{"formula": "WAl5", "sg": "P6_322, #182", "xc": "LAK", "near-Fermi-level density of states (DOS, window half-width ≈ 0.4 eV) [states/eV per atom]": 0.167}